PET-OMAD-S (machine-learned potential) predicts that the yttrium aluminum indium telluride YAl2In3Te6 (C2/m) has a shear modulus (Hill average) of 17.52 GPa, a Young's modulus (Hill average) of 45.24 GPa, a highest zone-centre vibration of the computed cell of 225.8 cm⁻¹, a Poisson's ratio (Hill average) of 0.291, a longitudinal speed of sound in a polycrystal of 3.141 km/s and a transverse speed of sound in a polycrystal of 1.706 km/s.
DFT (PBEsol) predicts that the rubidium silver telluride RbAg3Te2 (C2/m) has a shear modulus (Hill average) of 7.93 GPa, a Young's modulus (Hill average) of 19.83 GPa, a Poisson's ratio (Hill average) of 0.249, a longitudinal speed of sound in a polycrystal of 2.107 km/s, a transverse speed of sound in a polycrystal of 1.217 km/s and an elastic Debye temperature of 123.8 K.
PET-OMat-S (machine-learned potential) predicts that the platinum gold antimonide Pt3AuSb8 (R-3) has a shear modulus (Hill average) of 43.76 GPa, a Young's modulus (Hill average) of 114.1 GPa, an elastic constant C11 of 151.7 GPa, an elastic constant C12 of 66.41 GPa, an elastic constant C13 of 71.18 GPa and an elastic constant C33 of 153.2 GPa.
PET-OMAD-S (machine-learned potential) gives intermetallic MgSc2Zn (P4mm) a shear modulus (Hill average) of 34.97 GPa, a Young's modulus (Hill average) of 85.52 GPa, an elastic constant C11 of 88.49 GPa, an elastic constant C12 of 20.70 GPa, an elastic constant C13 of 41.49 GPa and an elastic constant C33 of 79.58 GPa.
PET-OMat-S (machine-learned potential) predicts that intermetallic Hf2ScRu4In (P2/m) has a shear modulus (Hill average) of 81.44 GPa, a Young's modulus (Hill average) of 211.1 GPa, a highest zone-centre vibration of the computed cell of 247.7 cm⁻¹, an energy of mixing from Hf3Ru4In and Sc3Ru4In in the R-3m structure of -13.07 meV/atom, a Poisson's ratio (Hill average) of 0.296 and a longitudinal speed of sound in a polycrystal of 4.970 km/s.
SevenNet-0 (machine-learned potential) gives intermetallic Sc2ZrCo3 (P4/mmm) a shear modulus (Hill average) of 28.17 GPa, a Young's modulus (Hill average) of 79.05 GPa, an elastic constant C11 of 162.6 GPa, an elastic constant C12 of 115.0 GPa, an elastic constant C13 of 122.1 GPa and an elastic constant C33 of 183.7 GPa.
PET-MAD-S 1.6 (machine-learned potential) gives the rubidium silver bromide RbAg3Br6 (P1) a shear modulus (Hill average) of 5.62 GPa, a Young's modulus (Hill average) of 15.26 GPa and a Poisson's ratio (Hill average) of 0.358.
SevenNet-l3i5 (machine-learned potential) predicts that intermetallic PtAuGa2 (Pmc2_1) has a shear modulus (Hill average) of 20.43 GPa, a Young's modulus (Hill average) of 57.44 GPa, a Poisson's ratio (Hill average) of 0.406, a longitudinal speed of sound in a polycrystal of 3.204 km/s, a transverse speed of sound in a polycrystal of 1.277 km/s and an elastic Debye temperature of 165.5 K.
HSE06 hybrid DFT predicts that the gallium aluminum phosphide GaAl2P3 (Cc) has a shear modulus (Hill average) of 53.22 GPa, a Young's modulus (Hill average) of 133.3 GPa, a Poisson's ratio (Hill average) of 0.252, a Vickers hardness (empirical estimate) of 8.037 GPa, a longitudinal speed of sound in a polycrystal of 7.393 km/s and a transverse speed of sound in a polycrystal of 4.257 km/s.
PET-OMat-S (machine-learned potential) predicts that intermetallic SrSc4Zn5 (P4/mmm) has a shear modulus (Hill average) of 33.28 GPa, a Young's modulus (Hill average) of 84.30 GPa, an elastic constant C11 of 83.66 GPa, an elastic constant C12 of 45.94 GPa, an elastic constant C13 of 48.61 GPa and an elastic constant C33 of 88.65 GPa.
PET-OMat-S (machine-learned potential) predicts that Ru3WNi2Cu2Al8 (Fmmm) has a shear modulus (Hill average) of 62.73 GPa, a Young's modulus (Hill average) of 166.0 GPa, a highest zone-centre vibration of the computed cell of 358.1 cm⁻¹, a Poisson's ratio (Hill average) of 0.323, a longitudinal speed of sound in a polycrystal of 5.727 km/s and a transverse speed of sound in a polycrystal of 2.929 km/s.
PET-OMAD-S (machine-learned potential) predicts that the yttrium iridium silicide Y2IrSi2 (C2/m) has a shear modulus (Hill average) of 66.09 GPa, a Young's modulus (Hill average) of 164.8 GPa, a Poisson's ratio (Hill average) of 0.247, a longitudinal speed of sound in a polycrystal of 5.149 km/s, a transverse speed of sound in a polycrystal of 2.986 km/s and an elastic Debye temperature of 369.1 K.
DFT (PBEsol) gives the gold thallium sulfide AuTlS2 (P4/mbm) a shear modulus (Hill average) of 11.90 GPa, a Young's modulus (Hill average) of 31.71 GPa, an elastic constant C11 of 40.16 GPa, an elastic constant C12 of 17.00 GPa, an elastic constant C13 of 20.78 GPa and an elastic constant C33 of 118.2 GPa.
HSE06 hybrid DFT predicts that fluorite-type RaF2 has a shear modulus (Hill average) of 22.57 GPa, a Young's modulus (Hill average) of 59.23 GPa, an elastic constant C11 of 81.57 GPa, an elastic constant C12 of 37.97 GPa, an elastic constant C44 of 23.10 GPa and a Poisson's ratio (Hill average) of 0.312.
PET-OMat-S (machine-learned potential) predicts that PdNiGeSi (Pmn2_1) has a shear modulus (Hill average) of 49.80 GPa, a Young's modulus (Hill average) of 133.1 GPa, a Poisson's ratio (Hill average) of 0.337, a longitudinal speed of sound in a polycrystal of 5.141 km/s, a transverse speed of sound in a polycrystal of 2.550 km/s and an elastic Debye temperature of 350.1 K.
SevenNet-l3i5 (machine-learned potential) gives NbCo2B2 (Cmc21) a shear modulus (Hill average) of 105.5 GPa, a Young's modulus (Hill average) of 280.1 GPa, a Poisson's ratio (Hill average) of 0.327, a longitudinal speed of sound in a polycrystal of 7.232 km/s, a transverse speed of sound in a polycrystal of 3.664 km/s and an elastic Debye temperature of 571.0 K.